Simulation summary

Q: What does WC give for CrZnAl2 (I-4m2)?
A: The formation energy is -0.08 eV per atom.